Computed values

At the rev-vdW-DF2 level, the elementary step (CH$_{3}$)$_{3}$CNH$_{2}$* → CH$_{3}$C(CH$_{2}$)(CH$_{3}$)NH$_{2}$* + H* on F-covered Ru(0001) with 11.8 preadsorbed F atoms per nm² (1.02 nm² of surface per periodic cell) (remark: this method missed its lab check on clean surfaces' barriers; the barrier may be too high, as the path starts above the reactants' lowest state; any barrier to entering the layer is left out) shows a transition-state energy referenced to the vapor-phase reactant of -0.57 eV.
According to LAK on r²SCAN geometries, Se-doped GaAlAs$_{2}$ (P-4m2, 1.56% of As sites substituted, 3.4×10²⁰ cm⁻³) (chemically ordered alloy, periodic neutral impurities, r2SCAN lattice of the undoped host, spin-orbit coupling neglected) (remark: not checked against measurements) has a change in VBM energy due to doping, with the host atom cores as reference of -0.030 eV, an unfolded weight at the valence band edge E$_{v}$ of 98 %, a projection of the VBM state onto Se of 0.5 %, a conduction-band shift ΔE$_{c}$ relative to the undoped crystal, aligned at the host cores of -0.046 eV, a fraction of spectral weight preserved at the conduction band edge of 97 % and a proportion of the CBM wavefunction residing on Se of 1.8 %.
According to r2SCAN, B migration by the interstitial mechanism in ZrN in Fm-3m (at rest B takes a site of N and pushes that atom out, at the highest saddle for diffusion in three dimensions, B next to 1 N) (remark: rough, from a coarse k-mesh) has a trace of the relaxation volume tensor of 11.0 Å^3.
At the LAK on r²SCAN geometries level, an O atom (bonded to 1 Ga and 2 Zn at 1.79 to 1.95 Å) in amorphous Ga-Zn oxide (Ga:Zn = 1:1) (defect-free, quenched sample 7) (remark: such values missed their lab check; a learned potential made the glass; the sign means little, as η is near 1) shows an electric quadrupole coupling constant C_Q of the O-17 nucleus of -3.94 MHz.